{"compound": "AlRu3Ta2", "space_group": "P4/mmm", "method": "r2SCAN meta-GGA", "formation energy per atom [eV per atom]": -0.61}
{"compound": "CuLaSi2", "space_group": "R-3m", "method": "r2SCAN meta-GGA", "formation energy per atom [eV per atom]": -0.50}
{"compound": "PRb3Te4", "space_group": "I-43m", "method": "DFT-LDA", "remark": "doubtful: it includes the strain energy of another functional's geometry", "formation energy per atom [eV per atom]": -0.56}
{"compound": "AsMoNi", "space_group": "P-62m", "method": "HSE06 hybrid DFT", "remark": "doubtful: it includes the strain energy of another functional's geometry", "formation energy per atom [eV per atom]": -0.26}
{"compound": "Ga5P2AsBi2", "space_group": "C2", "method": "DFT (PBEsol)", "formation energy per atom [eV per atom]": -0.16}
{"compound": "Ac4Cl4SSe3", "space_group": "P-43m", "method": "DFT (PBEsol)", "formation energy per atom [eV per atom]": -2.28}
{"compound": "AgAlSe2", "space_group": "P-4m2", "method": "HSE06 hybrid DFT", "remark": "doubtful: it includes the strain energy of another functional's geometry", "formation energy per atom [eV per atom]": -0.74}
{"compound": "Ga2B4As3Sb3", "space_group": "P3m1", "method": "r2SCAN meta-GGA", "formation energy per atom [eV per atom]": 0.07}
{"compound": "BrGeSr", "space_group": "R-3m", "method": "HSE06 hybrid DFT", "formation energy per atom [eV per atom]": -1.38}
{"compound": "Ag2CuIn", "space_group": "Pmmm", "method": "BEEF-vdW", "formation energy per atom [eV per atom]": 0.05}
{"compound": "AlNaS4Zn2", "space_group": "I-42m", "method": "MACE-MPA-0 (machine-learned potential)", "formation energy per atom [eV per atom]": -0.98}
{"compound": "Br2ClInTl", "space_group": "P1", "method": "DFT-LDA", "remark": "doubtful: it includes the strain energy of another functional's geometry", "formation energy per atom [eV per atom]": -1.01}
{"compound": "Ga5As2Sb3", "space_group": "Imm2", "method": "PET-OMat-S (machine-learned potential)", "formation energy per atom [eV per atom]": -0.20}
{"compound": "GeNiSr2", "space_group": "R3m", "method": "DFT (PBEsol)", "formation energy per atom [eV per atom]": -0.41}
{"compound": "Mn3Si", "space_group": "Pm-3m", "method": "r2SCAN meta-GGA", "formation energy per atom [eV per atom]": -0.17, "observed": "Mn3Si (Fm-3m): formation enthalpy = -114 kJ/mol (298 K)"}
{"compound": "C3Si", "space_group": "Pmma", "method": "r2SCAN+SOC", "formation energy per atom [eV per atom]": 0.40}
{"compound": "SrZnAsF", "space_group": "P4/nmm", "method": "r2SCAN meta-GGA", "formation energy per atom [eV per atom]": -2.12}
{"compound": "AgAuCuPd", "space_group": "P4mm", "method": "PET-OMAD-S (machine-learned potential)", "formation energy per atom [eV per atom]": -0.07}
{"compound": "Pd8Te", "space_group": "I4/mmm", "method": "optB88-vdW", "remark": "doubtful: it includes the strain energy of another functional's geometry", "formation energy per atom [eV per atom]": -0.05}
{"compound": "CPbSiSn", "space_group": "P3m1", "method": "HSE06 hybrid DFT", "formation energy per atom [eV per atom]": 0.71}
{"compound": "PbV2", "space_group": "I4/mmm", "method": "HSE06 hybrid DFT", "formation energy per atom [eV per atom]": 0.19}
{"compound": "In4N3Sb", "space_group": "Pmm2", "method": "DFT (PBEsol)", "formation energy per atom [eV per atom]": 0.17}
{"compound": "RbAsH2", "space_group": "Imm2", "method": "r2SCAN meta-GGA", "formation energy per atom [eV per atom]": -0.30}
{"compound": "Sc2InSb", "space_group": "R-3m", "method": "HSE06 hybrid DFT", "formation energy per atom [eV per atom]": -0.65}
{"compound": "AgAlMo3Nb3", "space_group": "Pmm2", "method": "PET-OMat-S (machine-learned potential)", "formation energy per atom [eV per atom]": 0.06}
{"compound": "PtRhYZn", "space_group": "F-43m", "method": "optB88-vdW", "remark": "doubtful: it includes the strain energy of another functional's geometry", "formation energy per atom [eV per atom]": -0.77}
{"compound": "RbBa2AgBr6", "space_group": "R3", "method": "r2SCAN+SOC", "formation energy per atom [eV per atom]": -2.04}
{"compound": "MgS5Zn4", "space_group": "I-4m2", "method": "HSE06 hybrid DFT", "remark": "doubtful: it includes the strain energy of another functional's geometry", "formation energy per atom [eV per atom]": -1.09}
{"compound": "CGaTa2", "space_group": "R-3m", "method": "r2SCAN meta-GGA", "formation energy per atom [eV per atom]": -0.49}
{"compound": "Ba2O6RuSc", "space_group": "Fm-3m", "method": "DFT (PBEsol)", "remark": "not the ground state", "formation energy per atom [eV per atom]": -2.57}
{"compound": "Cd2K2S4Sr", "space_group": "C2/m", "method": "HSE06 hybrid DFT", "formation energy per atom [eV per atom]": -1.28}
{"compound": "CrSe4Te2W2", "space_group": "P3m1", "method": "rVV10", "remark": "not the ground state; doubtful", "formation energy per atom [eV per atom]": -0.28}